At the r²SCAN+rVV10 level, the etch step (*NH)Si(CH3)3 + HCl(g) → *NH2 + SiCl(CH3)3(g) (HCl breaking the last Si-N back bond) on hydroxylated α-cristobalite SiO2(101) (4.9 OH/nm², single silanols) (1.63 nm² surface cell) (remark: not checked against measurements; a proton is already shared or passed in the adsorbed state) shows an adsorption energy before reaction (negative if bound) of -0.94 eV.